Computed values

At the DFT (PBEsol) level, a neutral Ta-on-Ir antisite (next to 12 Ir) in TaIr7 [Fm-3m] (32-atom cell) shows a D(E) averaged from about 0.4 eV below to about 0.4 eV above EF of 0.743 states/eV per atom.
At the r2SCAN+D3(BJ) level, Si substituting for As in Cu2AsO4 [I41/amd] (1 in 4) shows a D(E) averaged from about 0.4 eV below to about 0.4 eV above EF of 0.276 states/eV per atom, a spin polarization ratio near the Fermi energy of -99.75 %, a total magnetic moment per cell of 5 μB and a max. atomic spin moment ms of 0.479 μB.
At the HSE06 hybrid DFT level, monoclinic SrPt3P [Pm, #6] shows a D(E) averaged from about 0.4 eV below to about 0.4 eV above EF of 0.428 states/eV per atom.
At the r2SCAN+SOC level, trigonal Ta2MoSi2C5 [P3m1, #156] shows a D(E) averaged from about 0.4 eV below to about 0.4 eV above EF of 0.405 states/eV per atom.
At the HSE06 hybrid DFT level, a neutral vacancy on the Al sublattice (12-fold site) in orthorhombic CoAl3 [Cmcm, #63] (24-atom cell) (remark: doubtful: the cells may be in different spin or electronic states, so their differences needn't come from the stated change) shows a D(E) averaged from about 0.4 eV below to about 0.4 eV above EF of 0.201 states/eV per atom.
According to r2SCAN+SOC, a neutral vacancy on the Ir sublattice (5-fold site) in tetragonal La2Ir3NiP4 [P-4m2, #115] (40-atom cell) has a D(E) averaged from about 0.4 eV below to about 0.4 eV above EF of 0.463 states/eV per atom.
According to r2SCAN meta-GGA, a neutral Fe vacancy in TiFe4Zn [F-43m] (24-atom cell) (remark: doubtful) has a D(E) averaged from about 0.4 eV below to about 0.4 eV above EF of 0.701 states/eV per atom, a spin polarization ratio near the Fermi energy of -43.31 %, a total magnetic moment per cell of 29.44 μB and a max. atomic spin moment ms of 2.670 μB.
According to DFT-LDA, a neutral vacancy on the Ti sublattice in hexagonal Ti3IrRhIn3 [P-6, #174] (24-atom cell) has a D(E) averaged from about 0.4 eV below to about 0.4 eV above EF of 0.663 states/eV per atom.
At the DFT (PBEsol) level, a Zr substitutional on Hf (4-fold site) in trigonal Hf6PdAs2 [P31m, #157] (1 in 18) shows a D(E) averaged from about 0.4 eV below to about 0.4 eV above EF of 0.624 states/eV per atom.
At the DFT (PBEsol) level, cubic RhCu7 [Fm-3m, #225] shows a D(E) averaged from about 0.4 eV below to about 0.4 eV above EF of 0.500 states/eV per atom.
At the HSE06 hybrid DFT level, a neutral vacancy on the Rh sublattice (11-fold site) in hexagonal SrRh6GeAs3 [P-6m2, #187] (33-atom cell) shows a D(E) averaged from about 0.4 eV below to about 0.4 eV above EF of 0.340 states/eV per atom.
At the SG4 level, a neutral Y vacancy in Y2ZnAl [Fm-3m] (32-atom cell) shows a D(E) averaged from about 0.4 eV below to about 0.4 eV above EF of 0.703 states/eV per atom.
According to DFT (PBEsol), Mg7CdRh4 [Imma] (far pair) has a D(E) averaged from about 0.4 eV below to about 0.4 eV above EF of 0.443 states/eV per atom and a binding energy Eb of the defect pair (negative for attraction) of 0.007 eV.
According to BEEF-vdW, neutral interstitial Hf in monoclinic Hf2ZnC [P2_1/m, #11] (32-atom cell) has a D(E) averaged from about 0.4 eV below to about 0.4 eV above EF of 0.392 states/eV per atom.
According to HISS, an In substitutional on Ga in tetragonal Mg5GaSn [P4/mmm, #123] (1 in 8) (remark: doubtful) has a D(E) averaged from about 0.4 eV below to about 0.4 eV above EF of 0.222 states/eV per atom.
At the r2SCAN meta-GGA level, an As substitutional on Ge (site 3 of 10) in monoclinic Sn2Ge5 [Cm, #8] (1 in 30) shows a D(E) averaged from about 0.4 eV below to about 0.4 eV above EF of 0.117 states/eV per atom.
According to HSE06 hybrid DFT, a S substitutional on Br in monoclinic WOBr2I2 [C2/m, #12] (1 in 10) has a D(E) averaged from about 0.4 eV below to about 0.4 eV above EF of 0.166 states/eV per atom.
At the HSE06 hybrid DFT level, a neutral vacancy on the Ba sublattice in rhombohedral BaCu2In [R-3m, #166] (32-atom cell) shows a D(E) averaged from about 0.4 eV below to about 0.4 eV above EF of 0.462 states/eV per atom.
According to r2SCAN meta-GGA, a neutral vacancy on the In sublattice (next to 4 As) in trigonal ordered In1.5Al1.5NAs2 [P3m1, #156] (36-atom cell) has a D(E) averaged from about 0.4 eV below to about 0.4 eV above EF of 0.213 states/eV per atom.
According to r2SCAN meta-GGA, monoclinic Sc6SeS5 [C2/m, #12] has a D(E) averaged from about 0.4 eV below to about 0.4 eV above EF of 0.506 states/eV per atom.
At the DFT (PBEsol) level, a Te substitutional on Cu (site 2 of 2) in orthorhombic BaCu3O4 [Cmmm, #65] (1 in 12) (remark: doubtful: the moment doesn't fit the electron count, so bands are partly filled on this k-mesh) shows a D(E) averaged from about 0.4 eV below to about 0.4 eV above EF of 0.294 states/eV per atom, a spin polarization ratio near the Fermi energy of -4.08 %, a total magnetic moment per cell of 1.86 μB and a max. atomic spin moment ms of 0.391 μB.
At the DFT (PBEsol) level, a Ni substitutional on Pd in orthorhombic Ca5Pd2Ge [Fmmm, #69] (1 in 8) shows a D(E) averaged from about 0.4 eV below to about 0.4 eV above EF of 0.532 states/eV per atom.
According to r2SCAN+rVV10, an As substitutional on Ge in tetragonal VWGeSi3 [P4mm, #99] (1 in 4) has a D(E) averaged from about 0.4 eV below to about 0.4 eV above EF of 0.283 states/eV per atom.
According to HSE06 hybrid DFT, orthorhombic La4PtPd3 [Pmm2, #25] has a D(E) averaged from about 0.4 eV below to about 0.4 eV above EF of 0.614 states/eV per atom.
At the DFT-LDA level, cubic TaRuCoZn [F-43m, #216] shows a D(E) averaged from about 0.4 eV below to about 0.4 eV above EF of 0.305 states/eV per atom.
At the DFT (PBEsol) level, Hg substituting for Ga in V2GaC [P63/mmc] (1 in 8) shows a D(E) averaged from about 0.4 eV below to about 0.4 eV above EF of 0.575 states/eV per atom.
At the DFT (PBEsol) level, a Ga substitutional on B in monoclinic IrNi2InB [P2/m, #10] (1 in 6) shows a D(E) averaged from about 0.4 eV below to about 0.4 eV above EF of 0.543 states/eV per atom.
According to DFT (PBEsol), tetragonal ordered Sr0.5Ca0.5IrSi [P4mm, #99] has a D(E) averaged from about 0.4 eV below to about 0.4 eV above EF of 0.487 states/eV per atom.
According to DFT (PBEsol), hexagonal SrPd3Au2 [P6/mmm, #191] has a D(E) averaged from about 0.4 eV below to about 0.4 eV above EF of 0.591 states/eV per atom.
According to r2SCAN+SOC, Ge substituting for As (site 2 of 2) in B3N2As [P3m1] (1 in 8) has a D(E) averaged from about 0.4 eV below to about 0.4 eV above EF of 0.074 states/eV per atom.
According to r2SCAN+SOC, a neutral vacancy on the La sublattice in tetragonal La2Pt4AlGe3 [P-4m2, #115] (30-atom cell) has a D(E) averaged from about 0.4 eV below to about 0.4 eV above EF of 0.508 states/eV per atom.
According to vdW-DF2, monoclinic V4CuAgGa2 [Pm, #6] has a D(E) averaged from about 0.4 eV below to about 0.4 eV above EF of 0.868 states/eV per atom and a V2CuGa–V2AgGa mixing energy (P21/m endmembers as reference) of 13.61 meV per atom.